First-principles data

## orthorhombic calcium zirconium trioxide
DFT (PBEsol) results
maximum atomic displacement around the self-trapped electron: 0.000 Å